First-principles data

In3P2As (I-4m2); AM05; energy of formation -0.21 eV per atom
Hf4CN2 (P1), P1 order with 25% unlike pairs; HSE06 (remark: doubtful: it includes the strain energy of another functional's geometry); energy of formation -1.33 eV per atom
YNb2Ru3 (P4/mmm); r²SCAN; energy of formation -0.36 eV per atom
MgRh5P (P4/mmm); PBEsol; energy of formation -0.36 eV per atom
Ir2Mo2Si3Ge (P4mm); LDA; energy of formation -0.26 eV per atom
Ni2AgAl4 (I4mm); r²SCAN; energy of formation -0.30 eV per atom
SbS (P-3m1); rev-vdW-DF2; energy of formation -0.28 eV per atom
TiRhCoTl (F-43m); RPA@PBEsol (remark: doubtful: it includes the strain energy of another functional's geometry); energy of formation -0.21 eV per atom
K2CaTiSe4 (P-1), P-1 order; PBEsol; energy of formation -1.38 eV per atom
CaMgV2O7 (C2); HSE06; energy of formation -2.75 eV per atom
La2Au3Al4Ge (P-4m2); vdW-DF-cx (remark: doubtful: it includes the strain energy of another functional's geometry); energy of formation -0.72 eV per atom
Hf2VB6 (P6/mmm); RPA@r²SCAN; energy of formation -0.86 eV per atom
Co4Pt3 (Imm2); r²SCAN (remark: doubtful: it includes the strain energy of another functional's geometry); energy of formation -0.08 eV per atom
Ba2HgBi2 (Ibam); SevenNet-l3i5 (machine-learned potential); energy of formation -0.73 eV per atom
CuAuSn6 (R-3); HSE06; energy of formation 0.07 eV per atom
HfTi2N3 (C2/m); PBEsol; energy of formation -1.95 eV per atom